Calculated properties

With transition-state theory on rev-vdW-DF2//r²SCAN+rVV10, we obtain for the reaction O-H* + HfCl4 → O-HfCl3* + HCl at a full inhibitor layer of octylphosphonic acid (bound by OctPO3H2 + OH* → PC8H18O3* + H2O; 4.1 per nm²), less one molecule per cell, on a-SiO<sub>2</sub> slab with 4.1 surface OH per nm² (at a gas pressure of 10 Pa, in a 1.45 nm² simulation cell) (remark: not checked against measurements; from a constrained structure, not a true saddle; one patch of a glass that a learned potential made; the reference layer relaxed to a lower form; the slab has a lower form; the top may be a constrained point on the way into the layer; with estimated vibrations) a common logarithm of the forward reaction rate coefficient (per second, from the adsorbed state) at 250 °C of 8.0.